DFT results

At the transition-state theory on optB88-vdW//r2SCAN+rVV10 level, the reaction [C5H14NSi]* + Zr(NMe2)4 → NMe2* + [C5H14NSi]Zr(NMe2)3* (Zr(NMe2)4 = tetrakis(dimethylamido)zirconium) at a full inhibitor layer of (dimethylamino)trimethylsilane (bound by SiMe3(NMe2) → SiC5H14N* + ½ H2; 2.0 per nm²) on clean W(110) surface (1.48 nm² cell, gas at 10 Pa) (remark: not checked against measurements; with estimated vibrations) shows a log10 of the rate constant of the reaction from the adsorbed state in s⁻¹ (250 °C) of -12.6.